Simulation summary

diamond cubic silicon, Tc in an interstitial position (Tc_i), charge -1, spin 1, about Td symmetry, nucleus: Si with 4 Si at 2.35 to 2.36 Å, 4.49 Å from the atom with the most spin, mean of 12 alike | PBEsol on HSE06 geometries (remark: sensitive to the k-mesh; the isotropic part lacks core polarization) | isotropic ²⁹Si hyperfine coupling a: -10.6 MHz | axial ²⁹Si hyperfine coupling b (A∥ = a + 2b): -0.24 MHz